{"formula": "CaLuNO", "sg": "Pmma", "xc": "r2SCAN+D4", "mean atomic volume [A^3/atom]": 16}